With HSE, we obtain for Ga/Lu co-substituted wurtzite AlN with cation-site fractions of 16.7% Ga and 16.7% Lu (unstressed, disorder represented by a single Al32Ga8Lu8N48 quasirandom cell) a static relative permittivity εr normal to c at constant strain of 8.81 and a static dielectric constant along c at fixed strain of 10.74. Calculations on lutetium-doped wurtzite AlN (33.3% of cation sites) ((0001) epitaxial film, -1% biaxial strain, alloy modeled by one Al32Lu16N48 SQS) with DFT-LDA (remark: not checked against measurements) yield a static relative permittivity εr normal to c at constant strain of 9.54 and a static dielectric constant along c at fixed strain of 12.01. With r2SCAN+rVV10, we obtain for wurtzite Al0.67Sc0.33N with Y on 2.08% of the cation sites (stress-free, one quasi-random Al31Sc16YN48 cell) a static relative permittivity εr normal to c at constant strain of 9.58 and a static dielectric constant along c at fixed strain of 13.12. Calculations on wurtzite GaN with Ca on 6.25% of the cation sites and compensating vacancies on 2.08% of the N sites (stress-free, one quasi-random Ga45Ca3N47 cell) with GGA-PBEsol (remark: not checked against measurements) yield a static relative permittivity εr normal to c at constant strain of 10.81 and a static dielectric constant along c at fixed strain of 12.11. With r²SCAN, we obtain for wurtzite AlN with Mg on 8.33% of the cation sites and Zr on 8.33% of the cation sites ((0001) film at +2% biaxial strain, one quasi-random Al40Mg4Zr4N48 cell) (remark: not checked against measurements) a static relative permittivity εr normal to c at constant strain of 8.97 and a static dielectric constant along c at fixed strain of 11.92. Calculations on Mg/Zr co-substituted wurtzite AlN with cation-site fractions of 4.17% Mg and 4.17% Zr (unstressed, disorder represented by a single Al44Mg2Zr2N48 quasirandom cell) with GGA-PBEsol yield a static relative permittivity εr normal to c at constant strain of 8.65 and a static dielectric constant along c at fixed strain of 10.67. With r²SCAN, we obtain for wurtzite GaN with Zn on 12.5% of the cation sites and W on 4.17% of the cation sites (stress-free, one quasi-random Ga40Zn6W2N48 cell) (remark: not checked against measurements) a static relative permittivity εr normal to c at constant strain of 10.87 and a static dielectric constant along c at fixed strain of 12.74. Calculations on wurtzite AlN doped with 25% In on the cation sites, with the dopants aligned in continuous columns along the c axis (relaxed lattice, Al36In12N48 simulation cell) with DFT-LDA yield a static relative permittivity εr normal to c at constant strain of 9.06 and a static dielectric constant along c at fixed strain of 10.46.